Computed values

Q: What does HSE06-D3//r2SCAN+rVV10 give for Pt(MeCp)Me3 adsorbed on hydroxylated bixbyite Y2O3(111), with 3.1 bridging OH per nm² (molecularly adsorbed at 0.52 per nm²) (remark: not checked against measurements)?
A: The adsorption energy (negative if bound) is -1.20 eV.

Task: estimate the ωB97M-V//ωB97X-D3(BJ) result for loss of Cl⁺ from gas-phase SFCl⁺ leaving neutral SF (remark: not checked against measurements).
Answer: dissociation energy at 0 K 6.19 eV

Q: What does LAK on r2SCAN geometries give for an In atom (neighbours O at 2.01, 2.06, 2.14, 2.26, 2.36 and 2.51 Å; nearest metal Ga at 3.01 Å; 5.23 Å from the defect) at an O vacancy (charge +1; the missing O was bonded to 2 Ga and 1 Zn; nearest metals Ga at 1.8 Å, Ga at 2.0 Å, Zn at 2.5 Å, Zn at 3.1 Å and In at 3.3 Å) in amorphous InGaZnO4 (cooled at 270 K/ps) (remark: not checked against measurements; a learned potential made the glass; the isotropic part lacks core polarization; this form is never the stable one in HSE06)?
A: The isotropic ¹¹⁵In hyperfine coupling is 32.0 MHz, the principal ¹¹⁵In hyperfine value (smallest in size) is 30.9 MHz, the principal ¹¹⁵In hyperfine value (middle in size) is 31.2 MHz and the principal ¹¹⁵In hyperfine value (largest in size) is 33.9 MHz.

Task: estimate the r2SCAN+rVV10 result for the ligand transfer F* + SiCl2(CH3)2 → Cl* + SiFCl(CH3)2, which hands Cl to a top Al atom (originally bonded to 4 F and 2 O) on amorphous AlOF (1.39 nm² cell) (remark: this method missed its lab check on barriers; a higher saddle may lie on the way; one site of one small amorphous model; the barrier may be largely the molecule's release from another site; the starting site has a lower form).
Answer: activation barrier (from the adsorbed state) 1.26 eV, transition-state energy (relative to the separated reactants) 0.44 eV, reverse barrier (from the adsorbed products) 1.72 eV and overall barrier (largest rise from any state to a later one, desorption included) 1.26 eV

Q: What does RPBE//rev-vdW-DF2 give for SiCl4* → SiCl3* + Cl* on the Mo/Si-terminated (110) surface of tetragonal MoSi2 (remark: the barrier may be too low, as DFT didn't follow the whole path)?
A: The activation barrier from the adsorbed reactant is 0.25 eV and the energy of the transition state relative to the gas-phase reactant is -0.12 eV.

Task: estimate the B2GP-PLYP-D3(BJ)//ωB97X-D3(BJ) result for the electron-induced dipolar dissociation of gaseous AlH(SH) into H⁻ and Al(SH)⁺ (remark: not checked against measurements).
Answer: thermochemical threshold energy at 0 K 9.69 eV

Q: What does HSE06 on r2SCAN geometries give for a Ga atom (bonded to 4 O; 2.97 Å from the defect) at interstitial H (charge +1; as a hydroxyl; nearest metals Zn at 2.4 Å, In at 2.5 Å, In at 2.7 Å, Ga at 3.0 Å and In at 3.0 Å) in amorphous multicomponent oxide with In, Ga and Zn cations in a mole ratio of 3:1:2 (remark: such values missed their lab check; a learned potential made the glass)?
A: The quadrupole coupling C_Q of ⁷¹Ga is -8.8 MHz.

Task: estimate the HSE06-D3(BJ)//r2SCAN+rVV10 result for the reaction Mo(CO)5* + H2 → Mo(CO)4(H2)* + CO on hydroxylated monoclinic ZrO2(-111), with 4.5 bridging OH per nm², carrying the product of Mo(CO)6 → Mo(CO)5* + CO (surface cell area 1.33 nm²) (remark: not checked against measurements; the ligand could probably leave far faster unaided).
Answer: activation barrier (from the adsorbed state) 1.14 eV and transition-state energy (relative to the separated reactants) 0.92 eV

Task: estimate the r2SCAN ΔSCF result for nitrogen incorporated on the silicon sublattice (N_Si) in zincblende SiGe (an ordered alloy, charge +1, atom: N with 4 Ge at 2.12 to 2.13 Å, part of the defect) (remark: such values missed their lab check; the reference defect: metastable, as the same atoms form a lower defect; one k-point can split like atoms by about 0.3 eV).
Answer: initial-state part of the N 1s shift (relative to N on Si's site at charge -1) 2.22 eV

Q: What does ωB97M-V/C-PCM//B3LYP-D4 give for the aqueous reaction CH3C(O)OOH + H14OSi9 (SMILES O[Si]12[SiH2][SiH]3[SiH2][SiH]([SiH2][SiH]1[SiH2]3)[SiH2]2) → CH3COOH + H14O2Si9 (SMILES O[Si]12O[SiH]3[SiH2][SiH]([SiH2][SiH]([SiH2]3)[SiH2]1)[SiH2]2) (purely implicit solvation in pure water, undissociated molecules at 1 M) (remark: checked against only a few measurements)?
A: The Gibbs energy of reaction at 25 °C is -509.8 kJ/mol.

Task: estimate the r2SCAN+rVV10//rev-vdW-DF2 result for the reaction SiHF* → SiH* + F* on Si-terminated C54-TiSi2(111) precovered with 17.6 Si per nm² (1.36 nm² cell) (remark: the same calculation in rev-vdW-DF2 missed its lab check on clean surfaces' barriers; the surface itself rearranges; the layer rearranges into a lower form than its reference; the layer has a lower arrangement that the search missed; the search may have missed a lower arrangement of the layer).
Answer: activation barrier from the adsorbed reactant 1.23 eV

Task: estimate the ωB97X-D3(BJ) result for the gas-phase proton-transfer reaction Rh(CH2CHCH2)3 + CH3OH → Rh(CH2CHCH2)2(CH3O) + CH3CHCH2.
Answer: Rh-O distance (new bond in the first product) 1.99 Å, Rh-O Mayer bond order (new bond in the first product) 0.64, Hirshfeld charge on the Rh in the first product 0.45 e, H-C distance (new bond in the second product) 1.10 Å and H-C Mayer bond order (new bond in the second product) 0.96